Calculated properties

anti-CdI2-type Ti2O (P-3m1), +1% uniaxial strain along [1-100]
functional: HISS
calculated band gap: 0.00 eV

zirconium dialuminide (P6/mmm), ε_[1-100] = -4.5%, uniaxial
functional: PET-MAD-S 1.6 (machine-learned potential)
energy relative to the unstrained cell: 20.48 meV/atom
uniaxial stress, positive in tension: -8.557 GPa

RbNa2H3 (Immm), +0.75% uniaxial strain along [001]
functional: r2SCAN0
calculated smallest direct gap: 5.125 eV
energy relative to the unstrained cell: 0.104 meV/atom
uniaxial stress, positive in tension: 0.240 GPa

AsPtSr (P-6m2)
functional: MACE-MPA-0 (machine-learned potential)
formation energy: -1.03 eV/atom